With PBE, we obtain for L10 IrMn (space group P4/mmm) (-1.2% biaxial strain in the (110) plane) a magnetic moment of 0.00 μB per atom.
Calculations on ordered TlGaS0.5Se1.5 (space group P3m1) with PET-OMAD-S (machine-learned potential) (remark: doubtful: it includes the strain energy of another functional's geometry) yield a formation energy of -0.32 eV per atom.
Calculations on Pb2ZrSnO6 (space group Amm2) with MACE-MPA-0+D3(BJ) (machine-learned potential) yield a lowest optical phonon at the zone centre (negative if imaginary) of -88.31 cm⁻¹.
With LDA, we obtain for LiRu3S6 (space group P-3m1) a magnetic moment of 0.00 μB per atom.
With PBEsol, we obtain for ordered Ga0.25Al0.75N (space group P3m1) (under biaxial strain of -1.5% in the (0001) plane) an energy relative to the unstrained cell of 7.143 meV/atom and a mean in-plane stress, positive in tension of -7.162 GPa.
With revTPSS, we obtain for Ba2ScTaO6 (space group P4/mmm) (remark: doubtful: it includes the strain energy of another functional's geometry) a formation energy of -3.18 eV per atom.
Calculations on Pt8GeSi7 (space group Pm) (-3% uniaxial strain along [001]) with PBEsol yield a longest distance from Ge to its first shell of neighbours of 2.875 Å and a mean transverse strain of 1.015 %.
Calculations on Al3B2P2As3 (space group R3m) (under biaxial strain of -3% in the (11-20) plane) with PBE (remark: doubtful: the gap is so narrow that the bands may be inverted) yield a hole mass (harmonic mean over directions) of 0.354 m_e.